HISS predicts that BaAl2S4 (I422) (remark: doubtful) has a hole mass (harmonic mean over directions) of 1.647 m_e.
MACE-MPA-0 (machine-learned potential) predicts that BaMg3Se4 (No. 194) has a volume of 24.4 Å³/atom.